Calculated properties

* clean TiN(100) surface, reaction [C6H6N]* + InCp → C5H5* + [C6H6N]In (InCp = (cyclopentadienyl)indium) at a full inhibitor layer of aniline (bound by aniline → C6H6N* + ½ H2; 4.5 per nm²), surface cell area 1.78 nm², p = 10 Pa: transition-state theory on optB88-vdW//r2SCAN+rVV10 (remark: not checked against measurements; from a constrained structure, not a true saddle; its electronic state is in doubt; the final products' energy is unknown; with estimated vibrations) log10 of the net rate per site in s⁻¹ at 150 °C, ignoring competing reactions -45.7, log10 of the net rate per site in s⁻¹ at 250 °C, ignoring competing reactions -36.9, log10 of the net rate per site in s⁻¹ at 350 °C, ignoring competing reactions -30.9
* amorphous HfO₂ with 6.7 OH per 100 Å² of surface, reaction O-[C3H9Si]* + ZnEt2 → O-ZnEt* + [C3H9Si]Et (ZnEt2 = diethylzinc) at a full inhibitor layer of (dimethylamino)trimethylsilane (bound by SiMe3(NMe2) + H* → SiC3H9* + C2H7N; 2.5 per nm²), less one molecule per cell,, surface cell area 1.19 nm², p = 10 Pa: transition-state theory on rev-vdW-DF2//r2SCAN+rVV10 (remark: not checked against measurements; one patch of a glass that a learned potential made; with estimated vibrations) log10 of the net rate per site in s⁻¹ at 150 °C, ignoring competing reactions -17.9, log10 of the net rate per site in s⁻¹ at 250 °C, ignoring competing reactions -14.6, log10 of the net rate per site in s⁻¹ at 350 °C, ignoring competing reactions -12.4
* methylated amorphous SiO2 (a model of SiOCH), with 2.8 Si-CH3 and 1.4 OH per nm², carrying the product of O-H* + MoCp2H2 → O-MoH2(C5H5)* + CpH, reaction MoH2(C5H5)* + H2 → MoH3* + CpH, surface cell area 1.45 nm², p = 10 Pa: transition-state theory on r2SCAN+rVV10 (remark: not checked against measurements; a higher saddle may lie on the way; an unconfirmed saddle; one patch of a glass that a learned potential made; the slab may have a lower form) log10 of the net rate per site in s⁻¹ at 150 °C, ignoring competing reactions -26.5, log10 of the net rate per site in s⁻¹ at 250 °C, ignoring competing reactions -19.8, log10 of the net rate per site in s⁻¹ at 350 °C, ignoring competing reactions -15.3, log10 of the net rate per site in s⁻¹ at 450 °C, ignoring competing reactions -12.1
* bare (111) face of copper, reaction AlCl3 → AlCl2* + Cl* at a full inhibitor layer of aniline (bound by aniline → C6H6N* + ½ H2; 5.4 per nm²), surface cell area 1.48 nm², p = 10 Pa: transition-state theory on r2SCAN+rVV10 (remark: not checked against measurements; an inhibitor lifts off the surface, over an unknown barrier; from a constrained structure, not a true saddle; includes a rearrangement of the surface; the product can fall back, so it assumes a further step that takes 1 s; the top may be a constrained point on the way into the layer; with estimated vibrations) log10 of the net rate per site in s⁻¹ at 150 °C, ignoring competing reactions -3.8, log10 of the net rate per site in s⁻¹ at 250 °C, ignoring competing reactions -5.3, log10 of the net rate per site in s⁻¹ at 350 °C, ignoring competing reactions -6.3